First-principles data

bilayer with WSTe on top of PtS₂ by r²SCAN+rVV10 with HSE06 band edges (remark: unreliable, as it has next to no gap) → electron barrier from the lower sheet into the upper 1.149 eV
bilayer with Mo₀.₇₅W₀.₂₅S₂ on top of MoSe₂ by r²SCAN+rVV10 with HSE06 band edges → electron barrier from the lower sheet into the upper -0.271 eV